{"formula": "reaction Mo(CH2CHCH2)Cp(CO)2* → Mo(CH2CHCH2)(CO)2* + (Cp)* on Mo(110) precovered with 4.6 H per nm²", "case": "periodic surface cell of 1.75 square nanometres", "xc": "harmonic transition-state theory on RPBE//rev-vdW-DF2", "remark": "may be too fast, as any rise to the separated fragments isn't counted; DFT didn't follow the whole path", "log10 of the reaction probability per collision from the gas (300 °C, if the layer doesn't block it)": -4.8}
{"formula": "the reaction NH3* → NH2* + H* on Ru(0001) precovered with 9.8 CH per nm²", "case": "1.02 nm² cell", "xc": "harmonic transition-state theory on RPBE//rev-vdW-DF2", "remark": "the barrier may be too high, as the path starts above the reactants' lowest state; any barrier to entering the layer is left out", "log10 of the reaction probability per collision from the gas (300 °C, if the layer doesn't block it)": -10.9}